formula; system; theory; result
gaseous HfCl; name: hafnium monochloride; ωB97X-D3(BJ); "Hirshfeld charge on the Hf atom 0.20 e; Hirshfeld charge on the Cl atom -0.20 e; Hirshfeld spin population on the Hf atom 1.00; Hirshfeld spin population on the Cl atom 0.00"
gaseous HfCl2(OiPr); name: dichloro(isopropoxo)hafnium; ωB97X-D3(BJ); "Hirshfeld charge on the Hf atom 0.59 e; Hirshfeld charge on each Cl atom -0.23 e; Hirshfeld charge on the isopropoxo ligand -0.13 e; Hirshfeld spin population on the Hf atom 0.94; Hirshfeld spin population on each Cl atom 0.02; Hirshfeld spin population on the isopropoxo ligand 0.01"